Simulation summary

compound, case, theory, remark, "Hf 4f7/2 core-level binding energy (CLBE, from the surface's pre-adsorption vacuum level, aligned to one measured peak) [eV]"
"monoclinic HfO2(001) after fluorination, with 7.6 F atoms/nm² in bridge sites", "surface Hf atom (bonded to 4 O and 2 F, and to C of the adsorbate; 1.1 Å below the adsorbate-free surface's top heavy atom) beside intact adsorbed SiMe3(NHSiMe3), θ = 0.95 nm⁻²", r²SCAN ΔSCF on r²SCAN+rVV10 geometries, "its lab check passed, but had no case like this; one of several forms of this termination; the surface is metastable, as it has a lower form; its calibration, in a metal, may not carry over; less sure, as electrons probably drifted into a level that the hole pulls down; less sure for a transition metal in a compound", 22.69